Calculated properties

AMSET without the carriers' screening of phonons (r2SCAN's bands fitted to HSE06's, with spin-orbit coupling) run on MgZn2S3 [Cmc21] finished: n-type carrier mobility at 600 K computed with AMSET = 62 cm²/Vs, n-type PF_max at 600 K calculated with AMSET = 3.3 μW/(cm K²), AMSET-predicted Seebeck coefficient α at 600 K for 10¹⁹ cm⁻³ electron doping = -202 μV/K, peak n-type ZT at 600 K with an assumed lattice thermal conductivity = 0.17, AMSET electron mobility along the second-best axis at 600 K = 62 cm²/Vs, electron POP scattering rate at 600 K (undoped crystal) = 110.1 per ps
AMSET without the carriers' screening of phonons (r2SCAN's bands fitted to HSE06's, with spin-orbit coupling) run on Cs2Sb4S7 [C2/c] finished: n-type carrier mobility at 600 K computed with AMSET = 4 cm²/Vs, n-type PF_max at 600 K calculated with AMSET = 2.9 μW/(cm K²), AMSET-predicted Seebeck coefficient α at 600 K for 10¹⁹ cm⁻³ electron doping = -415 μV/K, peak n-type ZT at 600 K with an assumed lattice thermal conductivity = 0.16, AMSET electron mobility along the second-best axis at 600 K = 4 cm²/Vs, electron POP scattering rate at 600 K (undoped crystal) = 535.7 per ps
AMSET without the carriers' screening of phonons (r2SCAN's bands fitted to HSE06's, with spin-orbit coupling) run on MgBeTe2 [I-42d] finished: n-type carrier mobility at 600 K computed with AMSET = 48 cm²/Vs, n-type PF_max at 600 K calculated with AMSET = 7.7 μW/(cm K²), AMSET-predicted Seebeck coefficient α at 600 K for 10¹⁹ cm⁻³ electron doping = -268 μV/K, peak n-type ZT at 600 K with an assumed lattice thermal conductivity = 0.27, AMSET electron mobility along the second-best axis at 600 K = 54 cm²/Vs, electron POP scattering rate at 600 K (undoped crystal) = 86.5 per ps
AMSET, without screening, in r2SCAN with spin-orbit coupling run on Ca2P2Se6 [P2_1/c], temperature: 600, carriers: electrons, doping: 19 finished: n-type carrier mobility at 600 K computed with AMSET = 2 cm²/Vs, AMSET-predicted Seebeck coefficient α at 600 K for 10¹⁹ cm⁻³ electron doping = -508 μV/K, n-type PF_max at 600 K calculated with AMSET = 4.1 μW/(cm K²)
AMSET without the carriers' screening of phonons (r2SCAN's bands fitted to HSE06's, with spin-orbit coupling) run on RhSnS [P21/c] finished: n-type carrier mobility at 600 K computed with AMSET = 12 cm²/Vs, n-type PF_max at 600 K calculated with AMSET = 39.7 μW/(cm K²), AMSET-predicted Seebeck coefficient α at 600 K for 10¹⁹ cm⁻³ electron doping = -459 μV/K, peak n-type ZT at 600 K with an assumed lattice thermal conductivity = 1.19, AMSET electron mobility along the second-best axis at 600 K = 10 cm²/Vs, electron POP scattering rate at 600 K (undoped crystal) = 77.2 per ps
AMSET without the carriers' screening of phonons (r2SCAN's bands fitted to HSE06's, with spin-orbit coupling) run on Cu2MgSiTe4 [I-42m] finished: n-type carrier mobility at 600 K computed with AMSET = 86 cm²/Vs, AMSET-predicted Seebeck coefficient α at 600 K for 10¹⁹ cm⁻³ electron doping = -329 μV/K, AMSET electron mobility along the second-best axis at 600 K = 97 cm²/Vs, electron POP scattering rate at 600 K (undoped crystal) = 39.2 per ps, fraction of electron scattering due to polar phonons in the pure crystal at 600 K = 83 %, n-type electrical conductivity from AMSET at a carrier density of 10¹⁹ cm⁻³ and T = 600 K = 91 S/cm
AMSET without the carriers' screening of phonons (r2SCAN's bands fitted to HSE06's, with spin-orbit coupling) run on AgCuCdSiSe4 [I-4] finished: n-type carrier mobility at 600 K computed with AMSET = 173 cm²/Vs, n-type PF_max at 600 K calculated with AMSET = 5.3 μW/(cm K²), AMSET-predicted Seebeck coefficient α at 600 K for 10¹⁹ cm⁻³ electron doping = -159 μV/K, peak n-type ZT at 600 K with an assumed lattice thermal conductivity = 0.26, AMSET electron mobility along the second-best axis at 600 K = 174 cm²/Vs, electron POP scattering rate at 600 K (undoped crystal) = 60.4 per ps
AMSET without the carriers' screening of phonons (r2SCAN's bands fitted to HSE06's, with spin-orbit coupling) run on Na2ZnSiO4 [Pc], temperature: 600, bands: hse06, carriers: electrons, doping: 19 finished: n-type carrier mobility at 600 K computed with AMSET = 12 cm²/Vs, AMSET electron mobility along the second-best axis at 600 K = 12 cm²/Vs, fraction of electron scattering due to polar phonons in the pure crystal at 600 K = 91 %, electron POP scattering rate at 600 K (undoped crystal) = 295.7 per ps, electron mobility at n = 10¹⁹ cm⁻³ and 600 K (AMSET) = 10 cm²/Vs, n-type electrical conductivity from AMSET at a carrier density of 10¹⁹ cm⁻³ and T = 600 K = 15 S/cm
AMSET without the carriers' screening of phonons (r2SCAN's bands fitted to HSE06's, with spin-orbit coupling) run on CsBi5S8 [C2/m] finished: n-type carrier mobility at 600 K computed with AMSET = 14 cm²/Vs, n-type PF_max at 600 K calculated with AMSET = 4.3 μW/(cm K²), AMSET-predicted Seebeck coefficient α at 600 K for 10¹⁹ cm⁻³ electron doping = -334 μV/K, peak n-type ZT at 600 K with an assumed lattice thermal conductivity = 0.23, AMSET electron mobility along the second-best axis at 600 K = 10 cm²/Vs, electron POP scattering rate at 600 K (undoped crystal) = 273.5 per ps
AMSET without the carriers' screening of phonons (r2SCAN's bands fitted to HSE06's, with spin-orbit coupling) run on K2Mg2Si2O7 [P-31m] finished: n-type carrier mobility at 600 K computed with AMSET = 14 cm²/Vs, n-type PF_max at 600 K calculated with AMSET = 1.5 μW/(cm K²), AMSET-predicted Seebeck coefficient α at 600 K for 10¹⁹ cm⁻³ electron doping = -241 μV/K, peak n-type ZT at 600 K with an assumed lattice thermal conductivity = 0.08, AMSET electron mobility along the second-best axis at 600 K = 15 cm²/Vs, electron POP scattering rate at 600 K (undoped crystal) = 279.9 per ps
AMSET without the carriers' screening of phonons (r2SCAN's bands fitted to HSE06's, with spin-orbit coupling) run on LaHfSbO6 [P312] finished: n-type carrier mobility at 600 K computed with AMSET = 8 cm²/Vs, n-type PF_max at 600 K calculated with AMSET = 1.4 μW/(cm K²), AMSET-predicted Seebeck coefficient α at 600 K for 10¹⁹ cm⁻³ electron doping = -273 μV/K, peak n-type ZT at 600 K with an assumed lattice thermal conductivity = 0.08, AMSET electron mobility along the second-best axis at 600 K = 9 cm²/Vs, electron POP scattering rate at 600 K (undoped crystal) = 365.9 per ps
AMSET without the carriers' screening of phonons (r2SCAN's bands fitted to HSE06's, with spin-orbit coupling) run on ordered ZnTe0.5S0.5 [I-42d], temperature: 600, bands: hse06, carriers: electrons, doping: 19 finished: n-type carrier mobility at 600 K computed with AMSET = 143 cm²/Vs, AMSET electron mobility along the second-best axis at 600 K = 138 cm²/Vs, fraction of electron scattering due to polar phonons in the pure crystal at 600 K = 95 %, electron POP scattering rate at 600 K (undoped crystal) = 68.0 per ps, electron mobility at n = 10¹⁹ cm⁻³ and 600 K (AMSET) = 104 cm²/Vs, n-type electrical conductivity from AMSET at a carrier density of 10¹⁹ cm⁻³ and T = 600 K = 166 S/cm
AMSET without the carriers' screening of phonons (r2SCAN's bands fitted to HSE06's, with spin-orbit coupling) run on Sr3In2P4 [Pnnm], temperature: 600, bands: hse06, carriers: electrons, doping: 19 finished: n-type carrier mobility at 600 K computed with AMSET = 55 cm²/Vs, AMSET electron mobility along the second-best axis at 600 K = 45 cm²/Vs, fraction of electron scattering due to polar phonons in the pure crystal at 600 K = 98 %, electron POP scattering rate at 600 K (undoped crystal) = 113.4 per ps, electron mobility at n = 10¹⁹ cm⁻³ and 600 K (AMSET) = 41 cm²/Vs, n-type electrical conductivity from AMSET at a carrier density of 10¹⁹ cm⁻³ and T = 600 K = 65 S/cm
AMSET without the carriers' screening of phonons (r2SCAN's bands fitted to HSE06's, with spin-orbit coupling) run on CuBeGaSe3 [Cm] finished: n-type carrier mobility at 600 K computed with AMSET = 148 cm²/Vs, n-type PF_max at 600 K calculated with AMSET = 12.7 μW/(cm K²), AMSET-predicted Seebeck coefficient α at 600 K for 10¹⁹ cm⁻³ electron doping = -246 μV/K, peak n-type ZT at 600 K with an assumed lattice thermal conductivity = 0.49, AMSET electron mobility along the second-best axis at 600 K = 144 cm²/Vs, electron POP scattering rate at 600 K (undoped crystal) = 45.7 per ps
AMSET without the carriers' screening of phonons (r2SCAN's bands fitted to HSE06's, with spin-orbit coupling) run on MgBeSi2P4 [I-4] finished: n-type carrier mobility at 600 K computed with AMSET = 139 cm²/Vs, n-type PF_max at 600 K calculated with AMSET = 25.7 μW/(cm K²), AMSET-predicted Seebeck coefficient α at 600 K for 10¹⁹ cm⁻³ electron doping = -286 μV/K, peak n-type ZT at 600 K with an assumed lattice thermal conductivity = 0.58, AMSET electron mobility along the second-best axis at 600 K = 164 cm²/Vs, electron POP scattering rate at 600 K (undoped crystal) = 29.0 per ps
AMSET without the carriers' screening of phonons (r2SCAN's bands fitted to HSE06's, with spin-orbit coupling) run on Ag2GaBS4 [I-4] finished: n-type carrier mobility at 600 K computed with AMSET = 86 cm²/Vs, n-type PF_max at 600 K calculated with AMSET = 4.5 μW/(cm K²), AMSET-predicted Seebeck coefficient α at 600 K for 10¹⁹ cm⁻³ electron doping = -203 μV/K, peak n-type ZT at 600 K with an assumed lattice thermal conductivity = 0.23, AMSET electron mobility along the second-best axis at 600 K = 82 cm²/Vs, electron POP scattering rate at 600 K (undoped crystal) = 73.4 per ps
AMSET without the carriers' screening of phonons (r2SCAN's bands fitted to HSE06's, with spin-orbit coupling) run on ordered Hg0.25Cd0.75Se [P-43m] finished: n-type carrier mobility at 600 K computed with AMSET = 192 cm²/Vs, n-type PF_max at 600 K calculated with AMSET = 3.2 μW/(cm K²), AMSET-predicted Seebeck coefficient α at 600 K for 10¹⁹ cm⁻³ electron doping = -117 μV/K, peak n-type ZT at 600 K with an assumed lattice thermal conductivity = 0.17, AMSET electron mobility along the second-best axis at 600 K = 192 cm²/Vs, electron POP scattering rate at 600 K (undoped crystal) = 86.9 per ps
AMSET, without screening, in r2SCAN with spin-orbit coupling run on CaZn2As2 [P-3m1], temperature: 600, carriers: electrons, doping: 19 finished: n-type carrier mobility at 600 K computed with AMSET = 99 cm²/Vs, AMSET-predicted Seebeck coefficient α at 600 K for 10¹⁹ cm⁻³ electron doping = -287 μV/K, n-type PF_max at 600 K calculated with AMSET = 23.8 μW/(cm K²)
AMSET without the carriers' screening of phonons (r2SCAN's bands fitted to HSE06's, with spin-orbit coupling) run on RbCuHfSe3 [Cmcm], temperature: 600, bands: hse06, carriers: electrons, doping: 19 finished: n-type carrier mobility at 600 K computed with AMSET = 5 cm²/Vs, AMSET electron mobility along the second-best axis at 600 K = 1 cm²/Vs, fraction of electron scattering due to polar phonons in the pure crystal at 600 K = 99 %, electron POP scattering rate at 600 K (undoped crystal) = 594.5 per ps, electron mobility at n = 10¹⁹ cm⁻³ and 600 K (AMSET) = 5 cm²/Vs, n-type electrical conductivity from AMSET at a carrier density of 10¹⁹ cm⁻³ and T = 600 K = 8 S/cm
AMSET without the carriers' screening of phonons (r2SCAN's bands fitted to HSE06's, with spin-orbit coupling) run on BiZn2VO6 [P-1] finished: n-type carrier mobility at 600 K computed with AMSET = 0.0 cm²/Vs, n-type PF_max at 600 K calculated with AMSET = 1.7 μW/(cm K²), AMSET-predicted Seebeck coefficient α at 600 K for 10¹⁹ cm⁻³ electron doping = -562 μV/K, peak n-type ZT at 600 K with an assumed lattice thermal conductivity = 0.10, AMSET electron mobility along the second-best axis at 600 K = 0.0 cm²/Vs, electron POP scattering rate at 600 K (undoped crystal) = 751.8 per ps
AMSET without the carriers' screening of phonons (r2SCAN's bands fitted to HSE06's, with spin-orbit coupling) run on ZnGa2S4 [P-42m] finished: n-type carrier mobility at 600 K computed with AMSET = 54 cm²/Vs, n-type PF_max at 600 K calculated with AMSET = 3.8 μW/(cm K²), AMSET-predicted Seebeck coefficient α at 600 K for 10¹⁹ cm⁻³ electron doping = -210 μV/K, peak n-type ZT at 600 K with an assumed lattice thermal conductivity = 0.17, AMSET electron mobility along the second-best axis at 600 K = 57 cm²/Vs, electron POP scattering rate at 600 K (undoped crystal) = 118.0 per ps
AMSET without the carriers' screening of phonons (r2SCAN's bands fitted to HSE06's, with spin-orbit coupling) run on Al2Te2Se [Cc], temperature: 600, bands: hse06, carriers: electrons, doping: 19 finished: n-type carrier mobility at 600 K computed with AMSET = 17 cm²/Vs, AMSET electron mobility along the second-best axis at 600 K = 14 cm²/Vs, fraction of electron scattering due to polar phonons in the pure crystal at 600 K = 88 %, electron POP scattering rate at 600 K (undoped crystal) = 152.2 per ps, electron mobility at n = 10¹⁹ cm⁻³ and 600 K (AMSET) = 14 cm²/Vs, n-type electrical conductivity from AMSET at a carrier density of 10¹⁹ cm⁻³ and T = 600 K = 22 S/cm
AMSET without the carriers' screening of phonons (r2SCAN's bands fitted to HSE06's, with spin-orbit coupling) run on zinc blende GaP finished: n-type carrier mobility at 600 K computed with AMSET = 111 cm²/Vs, n-type PF_max at 600 K calculated with AMSET = 59.4 μW/(cm K²), AMSET-predicted Seebeck coefficient α at 600 K for 10¹⁹ cm⁻³ electron doping = -414 μV/K, peak n-type ZT at 600 K with an assumed lattice thermal conductivity = 1.46, AMSET electron mobility along the second-best axis at 600 K = 111 cm²/Vs, electron POP scattering rate at 600 K (undoped crystal) = 32.1 per ps
AMSET without the carriers' screening of phonons (r2SCAN's bands fitted to HSE06's, with spin-orbit coupling) run on (C5H5NBr)(BF4) [C2/c] finished: n-type carrier mobility at 600 K computed with AMSET = 0.0 cm²/Vs, n-type PF_max at 600 K calculated with AMSET = 0.7 μW/(cm K²), AMSET-predicted Seebeck coefficient α at 600 K for 10¹⁹ cm⁻³ electron doping = -555 μV/K, peak n-type ZT at 600 K with an assumed lattice thermal conductivity = 0.04, AMSET electron mobility along the second-best axis at 600 K = 0.0 cm²/Vs, electron POP scattering rate at 600 K (undoped crystal) = 1825.3 per ps
AMSET without the carriers' screening of phonons (r2SCAN's bands fitted to HSE06's, with spin-orbit coupling) run on zinc blende AlP finished: n-type carrier mobility at 600 K computed with AMSET = 111 cm²/Vs, n-type PF_max at 600 K calculated with AMSET = 21.8 μW/(cm K²), AMSET-predicted Seebeck coefficient α at 600 K for 10¹⁹ cm⁻³ electron doping = -338 μV/K, peak n-type ZT at 600 K with an assumed lattice thermal conductivity = 0.82, AMSET electron mobility along the second-best axis at 600 K = 111 cm²/Vs, electron POP scattering rate at 600 K (undoped crystal) = 39.8 per ps
AMSET without the carriers' screening of phonons (r2SCAN's bands fitted to HSE06's, with spin-orbit coupling) run on chalcopyrite MgSiAs2 [I-42d] finished: n-type carrier mobility at 600 K computed with AMSET = 119 cm²/Vs, n-type PF_max at 600 K calculated with AMSET = 13.3 μW/(cm K²), AMSET-predicted Seebeck coefficient α at 600 K for 10¹⁹ cm⁻³ electron doping = -256 μV/K, peak n-type ZT at 600 K with an assumed lattice thermal conductivity = 0.46, AMSET electron mobility along the second-best axis at 600 K = 121 cm²/Vs, electron POP scattering rate at 600 K (undoped crystal) = 39.1 per ps
AMSET without the carriers' screening of phonons (r2SCAN's bands fitted to HSE06's, with spin-orbit coupling) run on HgIn2S4 [Fd-3m] finished: n-type carrier mobility at 600 K computed with AMSET = 131 cm²/Vs, n-type PF_max at 600 K calculated with AMSET = 3.1 μW/(cm K²), AMSET-predicted Seebeck coefficient α at 600 K for 10¹⁹ cm⁻³ electron doping = -133 μV/K, peak n-type ZT at 600 K with an assumed lattice thermal conductivity = 0.16, AMSET electron mobility along the second-best axis at 600 K = 131 cm²/Vs, electron POP scattering rate at 600 K (undoped crystal) = 107.5 per ps
AMSET without the carriers' screening of phonons (r2SCAN's bands fitted to HSE06's, with spin-orbit coupling) run on MgAgAs-type HfNiSn finished: n-type carrier mobility at 600 K computed with AMSET = 134 cm²/Vs, n-type PF_max at 600 K calculated with AMSET = 86.9 μW/(cm K²), AMSET-predicted Seebeck coefficient α at 600 K for 10¹⁹ cm⁻³ electron doping = -399 μV/K, peak n-type ZT at 600 K with an assumed lattice thermal conductivity = 1.90, AMSET electron mobility along the second-best axis at 600 K = 134 cm²/Vs, electron POP scattering rate at 600 K (undoped crystal) = 30.8 per ps
AMSET without the carriers' screening of phonons (r2SCAN's bands fitted to HSE06's, with spin-orbit coupling) run on Cu2MgSiS4 [Pmn2_1] finished: n-type carrier mobility at 600 K computed with AMSET = 57 cm²/Vs, n-type PF_max at 600 K calculated with AMSET = 8.9 μW/(cm K²), AMSET-predicted Seebeck coefficient α at 600 K for 10¹⁹ cm⁻³ electron doping = -280 μV/K, peak n-type ZT at 600 K with an assumed lattice thermal conductivity = 0.31, AMSET electron mobility along the second-best axis at 600 K = 59 cm²/Vs, electron POP scattering rate at 600 K (undoped crystal) = 70.4 per ps
AMSET without the carriers' screening of phonons (r2SCAN's bands fitted to HSE06's, with spin-orbit coupling) run on MgCd2Se3 [Imm2] finished: n-type carrier mobility at 600 K computed with AMSET = 90 cm²/Vs, n-type PF_max at 600 K calculated with AMSET = 3.5 μW/(cm K²), AMSET-predicted Seebeck coefficient α at 600 K for 10¹⁹ cm⁻³ electron doping = -170 μV/K, peak n-type ZT at 600 K with an assumed lattice thermal conductivity = 0.18, AMSET electron mobility along the second-best axis at 600 K = 88 cm²/Vs, electron POP scattering rate at 600 K (undoped crystal) = 110.4 per ps
AMSET without the carriers' screening of phonons (r2SCAN's bands fitted to HSE06's, with spin-orbit coupling) run on LiZnInF6 [P321] finished: n-type carrier mobility at 600 K computed with AMSET = 5 cm²/Vs, n-type PF_max at 600 K calculated with AMSET = 1.2 μW/(cm K²), AMSET-predicted Seebeck coefficient α at 600 K for 10¹⁹ cm⁻³ electron doping = -285 μV/K, peak n-type ZT at 600 K with an assumed lattice thermal conductivity = 0.06, AMSET electron mobility along the second-best axis at 600 K = 5 cm²/Vs, electron POP scattering rate at 600 K (undoped crystal) = 590.6 per ps
AMSET without the carriers' screening of phonons (r2SCAN's bands fitted to HSE06's, with spin-orbit coupling) run on BiTaO4 [Pnna], temperature: 600, bands: hse06, carriers: electrons, doping: 19 finished: n-type carrier mobility at 600 K computed with AMSET = 2 cm²/Vs, AMSET electron mobility along the second-best axis at 600 K = 3 cm²/Vs, fraction of electron scattering due to polar phonons in the pure crystal at 600 K = 98 %, electron POP scattering rate at 600 K (undoped crystal) = 410.3 per ps, electron mobility at n = 10¹⁹ cm⁻³ and 600 K (AMSET) = 2 cm²/Vs, n-type electrical conductivity from AMSET at a carrier density of 10¹⁹ cm⁻³ and T = 600 K = 4 S/cm